crystal	space group	case	functional	remark	result
Au2HgGeS2Te2	Fmm2	-	HSE	-	formation energy -0.1 eV per atom
Mg3O2Se	Immm, No. 71	-	r²SCAN	-	formation energy -2.1 eV per atom
Al6N3PAs2	P31m	-	r²SCAN	without LO-TO splitting	highest zone-center phonon 661 cm⁻¹
barium strontium calcium phosphide (BaSrCa4P4)	C2/m, No. 12	-	HSE	-	calculated band gap 2.2 eV
copper scandium aluminum oxide (CuScAl4O8)	R3m, No. 160	-	SevenNet-0 (machine-learned potential)	-	volume 10 Å³ per atom
ordered Ge0.25Si0.75	P3m1, No. 156	-	HSE	-	calculated smallest direct gap 1.456 eV
RbLiMg3O4	Cm	-	DFT-LDA	-	volume 12 Å³ per atom
zirconium tantalum tungsten silicide (ZrTaW2Si2)	Fmm2, No. 42	-	MACE-MPA-0 (machine-learned potential)	-	formation energy -0.4 eV per atom
BiGa2P	P3m1, No. 156	-	SCAN	-	calculated band gap 0.0 eV
As2Ga3InSb2	Amm2, No. 38	-	SevenNet-0 (machine-learned potential)	without LO-TO splitting	highest zone-center phonon 196 cm⁻¹
strontium molybdenum fluoride (SrMoF6)	P312, No. 149	(11-20) in-plane biaxial strain of -0.8%	r²SCAN	-	magnetic moment 0.2 μB per atom
As4BeSi2Zn	I-4, No. 82	-	GGA-PBEsol	-	hole mass (harmonic mean over directions) 0.203 m_e; shear modulus (Hill average) 50.87 GPa; Young's modulus (Hill average) 125.5 GPa; elastic constant C11 126.4 GPa; elastic constant C12 53.59 GPa
AsSc2Te	R-3m, No. 166	-	PET-MAD-S 1.6 (machine-learned potential)	-	formation energy -1.5 eV per atom
Li-Mg-In compound Li2MgIn	Fm-3m, No. 225	-	r²SCAN	-	formation energy -0.3 eV per atom
In4GaN5	C2/m	-	PET-OMat-S (machine-learned potential)	-	bulk modulus 161 GPa
Cs2Na2PoTe	Imma, No. 74	-	GGA-PBEsol	-	formation energy -1.0 eV per atom
V-Mn-Cd compound VMn2Cd	Cmmm, No. 65	-	GGA-PBEsol	doubtful	magnetic moment 0.8 μB per atom
MnRu2Bi	Fm-3m	on the lattice of MnRu2Sb	PBEsol+DMFT	-	largest lasting moment of a d shell in the paramagnet 3.673 μB; largest instantaneous moment of a d shell 3.810 μB
In-Sn compound In5Sn	C2, No. 5	-	MACE-MPA-0 (machine-learned potential)	-	volume 27 Å³ per atom
In2SSeTe	Cm	-	DFT-LDA	-	volume 29 Å³ per atom
As3B2In4Sb3	P3m1, No. 156	-	r²SCAN	doubtful	density of states within about 0.4 eV of the Fermi level 0.152 states/eV per atom
gallium titanium oxide (Ga4TiO8)	C2/m, No. 12	-	HSE	-	lattice constant a 12.25 Å; lattice constant b 3.022 Å; lattice constant c 9.484 Å; density 5.209 g/cm³; mean distance to the nearest neighbour 1.870 Å; β of the conventional cell 124.4 °
CdAlAsS	R3m	on the lattice of CdGaAsS	HSE	-	calculated band gap 2.1 eV
CaHOF	R3m	+0.8% biaxial strain in the (0001) plane	r²SCAN+D4	-	lowest optical phonon at the zone centre (negative if imaginary) 241.6 cm⁻¹; mean electronic relative permittivity 2.176; long-wavelength refractive index (mean over directions) 1.475; birefringence (extraordinary less ordinary index) -0.056
GaIn5P5Sb	Pmm2, No. 25	-	PBE0-1/3	-	calculated smallest direct gap 1.886 eV
Al2Na2SSe2Te	C2, No. 5	-	GGA-PBEsol	-	shear modulus (Hill average) 8.55 GPa; Young's modulus (Hill average) 23.34 GPa; Poisson's ratio (Hill average) 0.365; longitudinal speed of sound in a polycrystal 3.498 km/s; transverse speed of sound in a polycrystal 1.615 km/s
Cu-Ti compound Cu3Ti	Fm-3m, No. 225	-	GGA-PBEsol	-	elastic constant C44 99.68 GPa; Poisson's ratio (Hill average) 0.373
lithium iron fluoride (LiFeF6)	R-3, No. 148	-	LDA+U	doubtful: it relaxed to a cell whose proportions differ from the given one's by over 8%; without LO-TO splitting	highest zone-center phonon 687 cm⁻¹
Mg-La-Y-Al compound MgLaYAl	F-43m, No. 216	-	N12-SX	-	calculated band gap 0.0 eV
ordered InP0.2As0.8	I-4m2, No. 119	-	rev-vdW-DF2	-	volume 28 Å³ per atom
Ti2W2C3	I4/mmm	-	GGA-PBEsol	-	elastic constant C33 483.6 GPa; elastic constant C44 132.7 GPa; Poisson's ratio (Hill average) 0.255; longitudinal speed of sound in a polycrystal 6.876 km/s; transverse speed of sound in a polycrystal 3.946 km/s; elastic Debye temperature 581.6 K
InGeSb	R-3m	-	HSE03	-	density of states within about 0.2 eV of the Fermi level 0.121 states/eV per atom